LAK on r²SCAN geometries run on InGaZnO4 in the amorphous state, Zn atom (bonded to 5 O; 3.35 Å from the defect) at interstitial H (charge -1; as a hydroxyl; nearest metals Ga at 2.5 Å, Ga at 2.5 Å, Ga at 2.8 Å, Ga at 2.9 Å and In at 3.0 Å) (remark: such values missed their lab check; a learned potential made the glass; metals trap two of the electrons, and in HSE06 such forms are almost never as stable as charge +1; includes a lasting rearrangement of the glass) finished: ⁶⁷Zn C_Q = -12.5 MHz
r²SCAN run on amorphous In-Zn oxide (In:Zn = 1:1), Zn atom (bonded to 4 O at 1.94 to 2.07 Å), defect-free, quenched sample 4 (remark: such values missed their lab check; a learned potential made the glass) finished: ⁶⁷Zn C_Q = 13.0 MHz, asymmetry ηQ of the quadrupole coupling tensor = 0.51
LAK on r²SCAN geometries run on amorphous 1:1:4 indium-gallium-zinc oxide, Zn atom (bonded to 4 O; 3.80 Å from the defect) at an O vacancy holding one H (charge +1; as H on metal; the missing O was bonded to 1 In and 3 Zn; nearest metals Zn at 1.9 Å, Zn at 1.9 Å, Zn at 1.9 Å, In at 2.4 Å and Zn at 3.4 Å) (remark: such values missed their lab check; a learned potential made the glass) finished: ⁶⁷Zn C_Q = -13.6 MHz
HSE06 on r²SCAN geometries run on amorphous In-Ga-Zn oxide (In:Ga:Zn = 2:1:1), Zn atom (bonded to 5 O; 2.82 Å from the defect) at interstitial H (charge +1; as a hydroxyl; nearest metals Zn at 2.4 Å, Ga at 2.5 Å, In at 2.7 Å, Zn at 2.8 Å and Ga at 3.1 Å) (remark: such values missed their lab check; a learned potential made the glass; the sign means little, as η is near 1) finished: ⁶⁷Zn C_Q = 17.7 MHz
r²SCAN with semicore states run on amorphous 3:1:2 indium-gallium-zinc oxide, Zn atom (bonded to 4 O at 1.89 to 2.16 Å), quenched structure 7, no defects (remark: such values missed their lab check; a learned potential made the glass; the sign means little, as η is near 1) finished: ⁶⁷Zn C_Q = -30.5 MHz
LAK on r²SCAN geometries run on amorphous 5:1:6 indium-gallium-zinc oxide, Zn atom (bonded to 5 O at 1.98 to 2.25 Å), quenched structure 1, no defects (remark: such values missed their lab check; a learned potential made the glass; the sign means little, as η is near 1) finished: ⁶⁷Zn C_Q = 13.2 MHz
r²SCAN run on amorphous 1:3:6 indium-gallium-zinc oxide, Zn atom (bonded to 4 O; 2.29 Å from the defect) at an O vacancy holding one H (charge -1; as H on metal; the missing O was bonded to 1 Ga and 3 Zn; nearest metals Zn at 1.4 Å, Zn at 1.4 Å, Zn at 1.6 Å, Zn at 3.4 Å and Zn at 3.4 Å) (remark: such values missed their lab check; a learned potential made the glass; metals trap two of the electrons, and in HSE06 such forms are almost never as stable as charge +1) finished: ⁶⁷Zn C_Q = 18.5 MHz, asymmetry ηQ of the quadrupole coupling tensor = 0.53
r²SCAN run on amorphous In-Ga-Zn oxide (In:Ga:Zn = 5:1:3), Zn atom (bonded to 4 O; to 5 O without the defect; 2.19 Å from the defect) at an O vacancy holding one H (charge +1; as H on metal; the missing O was bonded to 3 In and 1 Zn; nearest metals In at 2.0 Å, In at 2.2 Å, Zn at 2.2 Å, In at 2.7 Å and In at 3.5 Å) (remark: such values missed their lab check; a learned potential made the glass) finished: ⁶⁷Zn C_Q = 27.2 MHz, asymmetry ηQ of the quadrupole coupling tensor = 0.68